Computed values

In2Ga2SbP3 (Cmm2) by DFT (PBE) -> volume 25.8 Å³ per atom
GaVC2 (P63mc) by DFT (PBEsol) -> mean electron mass 0.63 electron masses
HfPtNi2Si4 (Pm, No. 6) by DFT (LDA) -> density of states within about 0.2 eV of the Fermi level 0.405 states/eV per atom
Mo6NiS8 (R-3, No. 148), at 12 GPa by DFT (PBEsol) -> density of states within about 0.4 eV of the Fermi level 0.562 states/eV per atom, largest spin moment on one atom 0.000 μB
rutile MnF2 (P42/mnm), +2.4% biaxial strain in the (001) plane by DFT (PBEsol) (remark: not the ground state) -> lattice constant a 5.009 Å, lattice constant c 3.244 Å, density 3.792 g/cm³, mean distance to the nearest neighbour 2.131 Å, shortest distance from F to its first shell of neighbours 2.131 Å, longest distance from F to its first shell of neighbours 2.159 Å [observed: unstrained MnF2 (P42/mnm): density 3.891 g/cm³ (298 K); unstrained MnF2 (rutile, P42/mnm): a = 4.87, c = 3.3 Å]
Al4Ga4P5As3 (Cm, No. 8) by GFN1-xTB (tight binding) -> volume 22.1 Å³ per atom
HfMo2N3 (P63/mmc) by DFT (r2SCAN) -> volume 10.6 Å³ per atom
WP (P63mc, No. 186) by DFT (PBE) -> density of states within about 0.2 eV of the Fermi level 0.650 states/eV per atom, mean Fermi velocity 4.596 10⁵ m/s, energy relative to the WC type structure 535.7 meV/atom